DFT results

| Crystal | System | Method | Remark | Result |
|---|---|---|---|---|
| a-InGaZnO4 model prepared by cooling at 270 K/ps | O atom (bonded to 2 Ga and 1 Zn; to 2 Ga and 2 Zn without the defect; 3.37 Å from the defect) at an O vacancy (charge +2; the missing O was bonded to 1 In, 1 Ga and 1 Zn; nearest metals Ga at 1.7 Å, Zn at 2.4 Å, In at 2.9 Å, Zn at 3.1 Å and In at 3.6 Å) | r²SCAN | such values missed their lab check; a learned potential made the glass; the structure isn't a minimum in HSE06 | quadrupole coupling C_Q of ¹⁷O 6.00 MHz; field-gradient asymmetry η 0.53 |
| amorphous InGaZnO_x (In/Ga/Zn molar ratio 5/1/3) | O atom (bonded to 2 In and 2 Zn; 3.59 Å from the defect) at interstitial H (charge +1; as a hydroxyl; nearest metals Zn at 2.2 Å, Ga at 2.5 Å, In at 2.7 Å, In at 2.7 Å and In at 2.7 Å) | LAK on r²SCAN geometries | such values missed their lab check; a learned potential made the glass; the structure isn't a minimum in HSE06 | quadrupole coupling C_Q of ¹⁷O -1.78 MHz |
| amorphous indium gallium oxide with an atomic In:Ga ratio of 3:1 | O atom (bonded to 2 In and 1 Ga at 1.86 to 2.14 Å), sample 3, generated by quenching, no defect introduced | r²SCAN | such values missed their lab check; a learned potential made the glass | quadrupole coupling C_Q of ¹⁷O 5.41 MHz; field-gradient asymmetry η 0.24 |
| amorphous Ga-Zn oxide (Ga:Zn = 2:1) | O atom (bonded to 2 Ga and 2 Zn at 1.86 to 2.11 Å), defect-free, quenched sample 2 | r²SCAN with semicore states | such values missed their lab check; a learned potential made the glass | quadrupole coupling C_Q of ¹⁷O 3.52 MHz |
| amorphous InGaZnO_x (In/Ga/Zn molar ratio 4/1/1) | O atom (bonded to 3 In and 1 Zn at 1.95 to 2.24 Å), sample 3, generated by quenching, no defect introduced | HSE06 on r²SCAN geometries | such values missed their lab check; a learned potential made the glass | quadrupole coupling C_Q of ¹⁷O 1.72 MHz |
| amorphous InGaZnO_x (In/Ga/Zn molar ratio 5/1/6) | O atom (bonded to 3 In; to 4 In without the defect; 2.79 Å from the defect) at interstitial H (charge +1; as a hydroxyl; nearest metals Zn at 2.6 Å, In at 2.7 Å, In at 2.7 Å, In at 2.9 Å and Zn at 2.9 Å) | HSE06 on r²SCAN geometries | such values missed their lab check; a learned potential made the glass | quadrupole coupling C_Q of ¹⁷O 5.04 MHz |
| amorphous In-Ga-Zn oxide (In:Ga:Zn = 3:1:1) | O atom (bonded to 3 In and 1 Ga at 2.01 to 2.27 Å), defect-free, quenched sample 3 | r²SCAN with semicore states | such values missed their lab check; a learned potential made the glass | quadrupole coupling C_Q of ¹⁷O 2.81 MHz |
| amorphous Ga2O3 | O atom (bonded to 3 Ga; 3.43 Å from the defect) at interstitial H (charge -1; as H on metal; nearest metals Ga at 1.6 Å, Ga at 1.7 Å, Ga at 2.5 Å, Ga at 2.6 Å and Ga at 3.2 Å) | HSE06 on r²SCAN geometries | such values missed their lab check; a learned potential made the glass; usually not the lowest form at this charge | quadrupole coupling C_Q of ¹⁷O 5.68 MHz |